Calculations on a surface Hf atom (bonded to 3 O and 4 F, and to F of the adsorbate; 2.2 Å below the adsorbate-free surface's top heavy atom) beside intact adsorbed CHF3 on HfO2(-111) (monoclinic, fluorinated, F coverage 18.3 nm⁻²) (adsorption density 0.76 nm⁻²) with r2SCAN+rVV10 (remark: the surface is metastable, as it has a lower form) yield a distance from Hf to its nearest bonded O neighbour of 1.96 Å, a longest Hf-O bond distance of 2.25 Å, a distance from Hf to its nearest bonded F neighbour of 2.04 Å, a longest Hf-F bond distance of 2.37 Å and a Hf–F bond length to the adsorbate of 2.60 Å.